Simulation summary

LiAgCoF₆ (No. 15) by r²SCAN+U => Co-site Vzz 20.8 ×10²¹ V/m², ηQ(Co) 0.32, abs(CQ) for Co 211 MHz, highest Co NQR frequency 44.8 MHz